First-principles data

- Co3Pt [#221], (111) facet, slab: large: DFT (r2SCAN) E_ad of O using r²SCAN -0.32 eV